a-InGaZnO4, Cl atom occupying an O site, site-averaged, E_F − E_VBM = 0, reservoirs: Cl2 molecules and O2 molecules by r2SCAN (remark: the same calculation in HSE06 failed its lab check; a learned potential made the glass) → defect formation energy (q = +1) 0.43 eV